{"compound": "In2GaAs2Sb", "space_group": "Cm", "method": "AM05", "remark": "doubtful: it includes the strain energy of another functional's geometry", "formation energy [eV/atom]": -0.18}
{"compound": "CaMgSb", "space_group": "I4/mmm", "method": "PBEsol", "formation energy [eV/atom]": -0.77}
{"compound": "GaAl2BN4", "space_group": "Pm", "method": "PBEsol", "formation energy [eV/atom]": -1.02}
{"compound": "Mg3YCu4", "space_group": "P4/mmm", "method": "PBEsol", "formation energy [eV/atom]": -0.07}
{"compound": "NiPdIn4", "space_group": "P4/mmm", "method": "LAK", "formation energy [eV/atom]": -0.27}
{"compound": "Sc2AlN3", "space_group": "Pmmn", "method": "r²SCAN", "formation energy [eV/atom]": -1.89}
{"compound": "CdHgSTe", "space_group": "R3m", "method": "r²SCAN+D3(BJ)-ATM", "formation energy [eV/atom]": -0.42}
{"compound": "Sc3Co6AlIn2", "space_group": "C2/m", "method": "r²SCAN", "formation energy [eV/atom]": -0.19}
{"compound": "Ti6SiSn2", "space_group": "P-62m", "method": "PBEsol", "formation energy [eV/atom]": -0.53}
{"compound": "SrHfPt", "space_group": "P4/nmm", "method": "MS0", "formation energy [eV/atom]": -0.78}
{"compound": "Y2AgGa", "space_group": "P4/mmm", "method": "HSE06", "remark": "doubtful: it includes the strain energy of another functional's geometry", "formation energy [eV/atom]": -0.53}
{"compound": "Mg2EuAs2", "space_group": "P-3m1", "method": "HSE06", "formation energy [eV/atom]": -1.11}
{"compound": "h-boron nitride", "space_group": "P63/mmc", "system": "input structure in space group P63/mmc", "measured": "formation enthalpy -254.4 kJ/mol (hexagonal, 298 K)", "method": "RPA@r²SCAN", "formation energy [eV/atom]": -1.30}
{"compound": "SrMgZn2", "space_group": "Amm2", "method": "HSE06", "formation energy [eV/atom]": -0.10}
{"compound": "SrCaPt2Al", "space_group": "Imm2", "method": "PET-MAD-S 1.6 (machine-learned potential)", "formation energy [eV/atom]": -1.00}
{"compound": "Bi2OS2", "space_group": "Ibam", "method": "SevenNet-0 (machine-learned potential)", "formation energy [eV/atom]": -0.61}